Calculated properties

Q: What does PBEsol give for GaPdSn in #216 (remark: without LO-TO splitting)?
A: The highest zone-center phonon frequency is 167 cm-1.

Task: estimate the r2SCAN result for In<sub>2</sub>MgSe<sub>4</sub> in #227 (remark: without LO-TO splitting).
Answer: highest zone-center phonon frequency 259 cm-1

Q: What does HSE06 give for Hf<sub>3</sub>Rh<sub>2</sub>Ti in #123?
A: The computed band gap is 0.00 eV.

Q: What does r2SCAN give for Rb2CrF4 in I4/mmm?
A: The net magnetic moment is 0.57 μB/atom.

Task: estimate the PBEsol result for Cd<sub>2</sub>Pb<sub>2</sub>S<sub>3</sub>Te in #8.
Answer: hole mass (harmonic mean over directions) 0.458 m_e, shear modulus (Hill average) 18.58 GPa, Young's modulus (Hill average) 50.04 GPa, Poisson's ratio (Hill average) 0.347, longitudinal speed of sound in a polycrystal 3.304 km/s and transverse speed of sound in a polycrystal 1.600 km/s

Task: estimate the PBEsol result for Ga4BP4Sb in R3m (at 9 GPa).
Answer: lowest optical phonon at the zone centre (negative if imaginary) 30.68 cm⁻¹

Q: What does r2SCAN+D3(BJ) give for CuC4N2H4Cl2 in C2/m (at 3 GPa) (remark: without LO-TO splitting)?
A: The highest zone-center phonon frequency is 3259 cm-1.

Task: estimate the AM05 result for Rh<sub>3</sub>Zn in #187.
Answer: volume 13.4 Å³/atom